Relaxed structures from a DFT study of a free-standing (111) film of 5 cation layers cut from cubic P-43m HfO2; with 4 H2O taken up on each face per 44 Å² cell

They can include metastable forms, forms that only their symmetry keeps from distorting, and reference structures, such as a clean host or a free molecule. Many lattices were held, and may come from another functional. Learned potentials proposed many of the starting structures, and made any amorphous part.

A film (16 H, 20 Hf and 48 O atoms), relaxed in r2SCAN+rVV10:
84
Lattice="7.1603 0 0 3.5802 6.201 0 0 0 32.3" pbc="T T F"
H 6.45 2.254 6.997
H 5.813 4.597 7.31
O 7.237 1.993 7.482
H 8.243 3.172 7.506
H 4.436 1.424 7.619
H 2.649 3.366 7.556
O 4.9 4.632 7.622
H 4.631 3.657 7.685
O 8.977 3.843 7.733
H 1.705 0.828 7.883
H 9.87 6.058 7.925
O 4.062 2.223 8.004
O 5.867 0.135 8.747
O 1.814 0.777 8.84
O 6.854 3.944 9.276
Hf 7.02 1.832 9.616
O 3.538 4.045 9.877
Hf 8.653 4.738 9.87
Hf 5.256 5.091 9.947
Hf 3.376 1.983 10.011
O 7.153 6.185 10.506
O 8.65 2.736 10.552
O 5.35 2.088 10.661
O 0.467 0.272 10.947
O 5.814 4.503 11.819
O 8.944 5.008 11.861
O 3.315 2 12.16
Hf 7.065 6.023 12.699
O 7.133 2.143 12.822
Hf 5.147 2.851 12.82
Hf 6.976 0.045 12.93
Hf 8.865 3.158 12.929
O 5.107 0.825 13.519
O 3.592 4.245 13.481
O 1.776 0.241 13.639
O 7.63 4.498 13.969
O 2.285 2.566 14.785
O 5.394 3.088 14.839
O 6.912 0.063 15.121
Hf 3.507 4.099 15.66
O 3.575 0.207 15.775
Hf 1.577 0.921 15.798
Hf 5.311 1.23 15.886
Hf 6.971 4.304 15.943
O 7.202 2.307 16.453
O 5.119 5.104 16.501
O 8.955 4.501 16.614
O 4.073 2.564 16.939
O 5.907 0.637 17.751
O 1.817 1.148 17.831
O 6.923 4.313 18.098
Hf 7.111 2.151 18.657
O 3.596 4.482 18.744
Hf 8.759 5.185 18.73
Hf 3.419 2.385 18.91
Hf 5.333 5.489 18.896
O 3.664 0.377 19.352
O 8.726 3.181 19.483
O 5.396 2.585 19.602
O 0.531 0.63 19.967
O 6.017 4.891 20.731
O 8.977 5.444 20.765
O 3.325 2.3 21.077
Hf 3.631 0.245 21.521
O 7.288 2.54 21.832
Hf 5.237 3.232 21.769
Hf 9.001 3.617 21.823
Hf 7.043 0.406 21.945
O 3.714 4.582 22.127
O 5.217 1.238 22.348
O 1.899 0.522 22.664
O 7.849 5.028 22.971
H 2.058 1.31 23.27
H 7.106 4.587 23.461
O 2.269 2.82 23.706
O 5.644 3.783 23.732
H 5.089 4.52 24.016
H 3.078 3.098 24.147
O 6.834 0.098 24.181
H 9.497 6.025 24.325
H 6.975 0.978 24.716
H 8.093 2.585 24.882
H 6.58 2.894 24.861
O 7.248 2.318 25.303

A film (16 H, 20 Hf and 48 O atoms), relaxed in r2SCAN+rVV10:
84
Lattice="7.1603 0 0 3.5802 6.201 0 0 0 33.1" pbc="T T F"
O 4.067 4.443 7.005
H 4.743 5.137 7.008
H 3.205 4.891 7.203
H 3.986 2.605 7.906
H 8.528 4.278 8.039
H 6.988 5.458 8.125
O 8.964 5.121 8.204
H 2.913 0.678 8.309
O 6.158 5.934 8.315
O 3.918 1.95 8.614
H 4.133 4.364 8.661
H 5.657 1.412 8.821
O 6.371 1.093 9.414
O 4.051 4.423 9.649
O 7.242 4.208 9.939
O 1.873 1.214 10.337
Hf 9.202 5.385 10.261
Hf 3.634 2.346 10.635
Hf 5.69 5.416 10.613
Hf 7.399 2.369 10.719
O 4.17 0.358 11.059
O 2.095 3.56 11.25
O 5.432 3.019 11.367
O 3.617 5.995 11.585
O 6.109 5.171 12.578
O 7.449 2.238 12.712
O 3.52 2.211 12.872
O 8.897 5.204 13.404
Hf 5.526 3.274 13.457
Hf 7.099 0.159 13.614
Hf 3.71 0.29 13.605
Hf 1.86 3.219 13.688
O 5.499 1.36 14.216
O 1.741 0.94 14.308
O 4.117 4.466 14.267
O 7.133 3.694 14.695
O 3.703 0.044 15.622
O 2.48 2.974 15.595
O 7.006 0.147 15.881
Hf 1.817 1.118 16.425
O 5.214 3.022 16.435
Hf 3.607 4.38 16.574
Hf 5.254 1.015 16.667
Hf 6.98 4.218 16.684
O 5.37 5.412 17.221
O 7.691 2.365 17.345
O 8.796 5.012 17.267
O 3.437 1.449 17.695
O 5.984 0.786 18.555
O 3.574 4.093 18.604
O 6.908 4.237 18.879
O 1.523 0.843 19.465
Hf 7.095 2.226 19.508
Hf 8.88 5.17 19.453
Hf 3.271 2.04 19.657
Hf 5.127 5.05 19.672
O 5.117 2.834 20.156
O 8.839 3.238 20.177
O 4.021 0.227 20.361
O 3.334 5.458 20.753
O 5.905 4.783 21.535
O 7.021 1.938 21.55
O 3.251 2.137 21.879
Hf 5.233 2.91 22.287
O 8.576 4.805 22.445
Hf 3.401 0.057 22.543
Hf 8.571 2.802 22.668
Hf 10.355 6.037 22.725
O 1.449 0.674 23.091
O 5.182 1.046 23.084
O 4.117 4.242 23.425
O 6.74 3.142 23.77
H 3.573 3.707 24.07
H 6.786 4.023 24.236
O 2.263 2.978 24.534
O 6.999 5.645 24.524
O 9.659 5.665 24.932
H 8.699 5.913 24.941
H 6.259 5.994 25.031
H 9.596 4.689 25.068
H 1.911 2.4 25.238
H 7.071 2.145 25.436
H 7.222 0.767 26.046
O 7.593 1.658 26.095

A film (16 H, 20 Hf and 48 O atoms), relaxed in r2SCAN+rVV10:
84
Lattice="7.1603 0 0 3.5802 6.201 0 0 0 33.9" pbc="T T F"
H 4.769 5.604 7.01
O 8.123 6.054 7.145
H 4.292 0.789 7.185
H 7.252 5.628 7.267
H 6.014 3.709 7.586
H 3.152 3.199 7.721
O 5.431 5.395 7.674
H 5.134 2.474 7.803
O 6.088 2.75 7.808
O 3.446 2.34 8.048
H 9.669 5.458 8.026
H 1.205 1.587 8.19
O 10.088 5.093 8.831
O 1.076 1.464 9.139
O 7.022 4.576 9.505
Hf 5.02 5.538 9.702
O 5.184 1.255 9.889
Hf 6.697 2.67 10.047
Hf 3.326 2.247 10.109
O 4.786 3.659 10.316
Hf 8.645 5.512 10.315
O 2.875 0.393 10.832
O 8.932 3.378 10.83
O 3.522 6.031 11.143
O 6.713 2.729 12.039
O 8.392 5.394 12.347
O 3.643 2.305 12.395
Hf 8.7 3.314 12.921
O 5.39 5.171 12.985
Hf 3.293 0.389 13.115
Hf 10.666 6.176 13.153
O 1.414 1.374 13.382
Hf 5.24 3.225 13.405
O 5.52 1.114 13.92
O 3.106 4.289 13.917
O 7.233 3.742 14.314
O 3.317 0.451 15.119
O 4.931 3.082 15.436
O 0.227 0.049 15.491
Hf 5.3 1.04 16
O 1.992 2.893 16.087
Hf 3.488 4.328 16.216
Hf 7.27 3.916 16.316
Hf 1.844 0.941 16.489
O 8.769 5.302 16.507
O 6.83 2.037 17.039
O 5.665 5.018 17.008
O 3.813 1.412 17.427
O 3.509 4.324 18.228
O 1.433 0.744 18.493
O 7.538 4.019 18.595
Hf 5.464 4.977 19.124
O 5.753 0.613 19.221
Hf 7.26 2.063 19.305
Hf 3.91 1.669 19.409
O 5.404 3.028 19.63
Hf 9.194 4.858 19.572
O 2.226 2.7 19.999
O 6.941 6.035 20.177
O 3.944 5.266 20.558
O 7.328 1.937 21.328
O 8.606 4.542 21.507
O 4.066 1.866 21.731
Hf 2.072 2.652 22.117
O 5.84 4.467 22.367
Hf 7.441 5.982 22.39
Hf 4.042 5.657 22.528
O 2.028 0.726 22.737
Hf 5.858 2.488 22.712
O 5.834 0.383 22.918
O 3.234 3.912 23.375
O 7.782 2.771 23.706
H 3.793 3.44 24.065
H 7.766 3.613 24.204
O 7.418 5.454 24.401
O 5.052 2.609 24.561
H 1.006 0.834 24.759
H 6.525 5.345 24.756
O 4.338 6.097 24.804
H 5.16 1.937 25.248
H 10.639 6.089 25.311
H 8.461 5.978 25.401
O 5.59 0.176 26.013
H 9.001 6.024 26.89
